Simulation summary

c-silicon, platinum–bismuth complex (Pt_{Si}–Bi_{Si}), charge 0, spin 1/2, about Cs symmetry, nucleus: Pt with 3 Si at 2.31 to 2.33 Å and 1 Bi at 2.65 Å, part of the defect and with the most spin by DFT-HSE06 (remark: transition-metal guests' couplings missed their lab check; the ground state is unsure; much of the isotropic part may be the PAW potential's error; the orbital term is left out, and may be large) => average of the three principal values of the ¹⁹⁵Pt hyperfine tensor 1958 MHz
rock salt magnesium oxide, magnesium-site platinum (Pt_{Mg}), charge -1, spin 1/2, about D4h symmetry, nucleus: Pt with 6 O at 2.24 to 2.45 Å, part of the defect and with the most spin by PBEsol on HSE06 geometries (remark: transition-metal guests' couplings missed their lab check; much of the isotropic part may be the PAW potential's error; the orbital term is left out, and may be large) => average of the three principal values of the ¹⁹⁵Pt hyperfine tensor -1939 MHz
α-Al2O3 in R-3c, interstitial Pt, charge -1, spin 1/2, about C1 symmetry, nucleus: Pt with 3 O at 2.15 to 2.24 Å and 4 Al at 2.29 to 2.31 Å, part of the defect and with the most spin by DFT-HSE06 (remark: transition-metal guests' couplings missed their lab check; this charge is never the stable one) => average of the three principal values of the ¹⁹⁵Pt hyperfine tensor 18721 MHz, axial hyperfine parameter b for platinum-195 (defined by A∥ = a + 2b) 90.3 MHz